Task: estimate the DFT-PBEsol result for L12 PtAu₃ in Pm3̄m.
Answer: volume 16 Å³/atom

Task: estimate the DFT-PBE result for the (100) W₃Ge₂Si₄ surface in Fmm2 (film thickness 9.2 Å).
Answer: mean distance to the nearest neighbour 2.551 Å, distance between the film's outermost nuclei 7.449 Å and shortest distance between two atoms 2.507 Å

Q: What does DFT-HSE06 give for the (11-20) surface of CdHgS2 in P3m1 (6.2 Å film)?
A: The calculated smallest direct gap is 2.658 eV.

Task: estimate the DFT-PBEsol result for the (110) B1 LiCl surface (film thickness 14.3 Å).
Answer: electron affinity 1.5 eV

Q: What does DFT (LDA) give for the neutral point defect V_{N} in Ti₄CN in Cmmm (calculated in a cell of 24 atoms)?
A: The density of states within about 0.4 eV of the Fermi level is 0.722 states/eV per atom.

Task: estimate the r2SCAN+D3(BJ) result for a two-dimensional structure of In₂AsBi in P4mm (layer count 1).
Answer: mean distance to the nearest neighbour 2.841 Å, height between the outermost atoms 3.626 Å and lattice constant a 4.509 Å

Task: estimate the DFT-PBE result for the neutral point defect Al_{Ru} in RuAl₂ in I4/mmm (27-atom cell, Al-rich growth conditions).
Answer: defect formation energy 0.6 eV

Q: What does DFT-r2SCAN give for the point defect Pb_{Ga} in GaP in P3m1 (on 1 of 18 sublattice sites)?
A: The substitution energy is 2.5 eV.

Q: What does PET-OMat-S (machine-learned potential) give for wurtzite GeC in P63mc?
A: The volume is 12 Å³/atom.

Task: estimate the DFT-r2SCAN result for the (100) surface of BVS4 in I-4 (5.0 Å film) (remark: doubtful: it includes the strain energy of another functional's geometry).
Answer: surface energy 0.0 J/m2

Task: estimate the DFT-PBE result for a thin film exposing the (110) face of Nb (with a thickness of about 12 Å).
Answer: lattice constant a 3.305 Å, lattice constant b 4.674 Å, mean distance to the nearest neighbour 2.792 Å and height between the outermost atoms 9.134 Å

Task: estimate the DFT-PBE result for the (11-20) surface of PtAs in P63/mmc (7.8 Å film) (remark: doubtful).
Answer: density of states within about 0.4 eV of the Fermi level 0.370 states/eV per atom